Simulation summary

Within DFT (r2SCAN), rhombohedral Y2H4S in R-3m is found to have an enthalpy of formation of -1.19 eV/atom.